{"formula": "Ir4ZnAl3", "sg": "Im-3m, no. 229", "case": "spin-orbit: if heavy", "xc": "Ziman's formula (on r2SCAN's electron-phonon coupling, with PBEsol's spin-orbit correction)", "rise of the phonon-limited resistivity with temperature at 300 K in r2SCAN, with any correction for spin-orbit coupling [% per K]": 0.382}
{"formula": "InTaO4", "sg": "I41md", "case": "(110) surface", "xc": "DFT (r2SCAN)", "surface energy [J/m2]": 1.1}
{"formula": "MgTa2S4", "sg": "Pnnm, no. 58", "case": "wavelength: 193", "xc": "HSE06 with independent particles, at long wavelengths", "long-wave refractive index by independent particles on HSE06's bands": 3.19, "long-wave birefringence by independent particles on HSE06's bands": 0.671}
{"formula": "Zn3BeSi2O8", "sg": "C2, no. 5", "xc": "hybrid DFT (HSE06)", "computed band gap [eV]": 5.0}